Simulation summary

monoclinic Co₂Mn₃O₈ (C2/m), neutral Mn antisite on the Co site (Mn_Co), 26-atom supercell | HLE16 | net spin moment of the cell: 4 μB | largest spin moment on one atom: 4.593 μB
tetragonal BiSbSc₂Ti₂ (I4mm), neutral vacant Sb site (Va_Sb), pure-element reservoirs, 30-atom supercell | DFT-HSE06 (remark: doubtful: it includes the strain energy of another functional's geometry) | formation energy: 4.64 eV
monoclinic Al₂In₂N₃Sb (Pm), N-site C (C_N) (site 3 of 6), 1/12 substitution | DFT-PBEsol | density of states within about 0.4 eV of the Fermi level: 0.101 states/eV per atom
tetragonal AuGa₂Pd₂(100) (P4/mbm), 10.7 Å slab | HSE03+SOC | theoretical band gap: 0.00 eV
rhombohedral Ge₇Si₂Sn₅ (R3m), neutral vacant Sn site (Va_Sn) (site 5 of 5), pure-element reservoirs, 42-atom supercell | DFT-HSE06 (remark: doubtful: it includes the strain energy of another functional's geometry) | formation energy: 0.60 eV
trigonal AgGaZn(11-20) (P3m1), 8.8 Å slab | OFR2 | theoretical band gap: 0.00 eV
monoclinic Mg₃S₂Se (Cc), neutral vacant Mg site (Va_Mg) (site 3 of 3), pure-element reservoirs, 48-atom supercell | r2SCAN+rVV10 | formation energy: 6.16 eV
Ca3Mg3In2 (P-62m), neutral In vacancy, 24-atom cell, from the pure elements | rev-vdW-DF2 (remark: doubtful: it includes the strain energy of another functional's geometry) | formation energy: 1.32 eV
monoclinic C₃N₂Zr₆(110) (C2/m), 4.7 Å slab | SG4 | density of states within about 0.2 eV of the Fermi level: 0.604 states/eV per atom
triclinic AsBiSr₂Zn (P-1), Sr-site Ca (Ca_Sr) (3-fold site), 1/12 substitution | DFT-PBEsol | theoretical gap between filled and empty levels: 0.085 eV
AlB2-type ScZn₂(11-20), 6.4 Å slab | r2SCAN+rVV10 | theoretical band gap: 0.00 eV
WMo4S10 (Cm), sheet, 1 layer | optB88-vdW | ionization energy: 5.92 eV